compound & symmetry & case & theory & result \\
\hline
KO$_3$Cl(100) surface & Pnma, #62 & film 6.9 angstroms in thickness & DFT-PBE & mean distance to the nearest neighbour 1.787 Å; distance between the film's outermost nuclei 5.191 Å; shortest distance between two atoms 1.505 Å \\
HfZrVSe$_6$ & - & freestanding sheet & DFT-PBE & mean distance to the nearest neighbour 2.609 Å; height between the outermost atoms 3.248 Å; lattice constant a 3.658 Å; lattice constant b 18.98 Å; mean distance from Hf to its 6 nearest neighbours 2.671 Å; mean distance from Zr to its 6 nearest neighbours 2.685 Å \\
Ta$_5$NbN$_6$(10$\bar{1}$0) surface & P$\bar{6}$2m, #189 & film 13.5 angstroms in thickness & DFT-PBEsol & mean distance to the nearest neighbour 2.040 Å; distance between the film's outermost nuclei 12.57 Å; shortest distance between two atoms 1.946 Å \\
YAl$_2$N$_3$(110) surface & Cmc2$_1$, #36 & film 5.0 angstroms in thickness & DFT-PBEsol & mean distance to the nearest neighbour 1.899 Å; distance between the film's outermost nuclei 3.826 Å; shortest distance between two atoms 1.832 Å \\
RuCuAl$_4$(101) surface & P4/mmm, #123 & film 6.7 angstroms in thickness & DFT-PBEsol & mean distance to the nearest neighbour 2.436 Å; distance between the film's outermost nuclei 4.562 Å; shortest distance between two atoms 2.406 Å \\
FeCoB$_2$(100) surface & Pmn2$_1$, #31 & film 9.0 angstroms in thickness & DFT-PBE & mean distance to the nearest neighbour 1.940 Å; distance between the film's outermost nuclei 7.420 Å; shortest distance between two atoms 1.787 Å \\
In$_3$Te$_2$S & - & freestanding sheet & DFT-PBE & mean distance to the nearest neighbour 2.740 Å; height between the outermost atoms 5.786 Å; lattice constant a 4.238 Å; lattice constant b 21.94 Å; mean distance from Te to its 3 nearest neighbours 2.860 Å \\
Mo2N & R-3m & (10-11) surface, 7.3 Å film & DFT (LDA) & mean distance to the nearest neighbour 2.062 Å; distance between the film's outermost nuclei 5.585 Å; shortest distance between two atoms 2.022 Å \\
In$_2$AlAs$_3$(100) surface & I$\bar{4}$m2, #119 & film 8.4 angstroms in thickness & DFT-r2SCAN & mean distance to the nearest neighbour 2.537 Å; distance between the film's outermost nuclei 6.910 Å; shortest distance between two atoms 2.427 Å \\
Ta$_2$VC$_3$(001) surface & Immm, #71 & film 4.6 angstroms in thickness & DFT (LDA) & mean distance to the nearest neighbour 2.103 Å; distance between the film's outermost nuclei 2.980 Å; shortest distance between two atoms 2.071 Å \\
orthorhombic chromium monoboride(001) surface & - & film 11.6 angstroms in thickness & DFT-PBEsol & mean distance to the nearest neighbour 1.938 Å; distance between the film's outermost nuclei 10.13 Å; shortest distance between two atoms 1.741 Å \\
Zr$_4$CN$_3$(11$\bar{2}$0) surface & R$\bar{3}$m, #166 & film 6.5 angstroms in thickness & DFT-PBE & mean distance to the nearest neighbour 2.169 Å; distance between the film's outermost nuclei 4.872 Å; shortest distance between two atoms 2.143 Å \\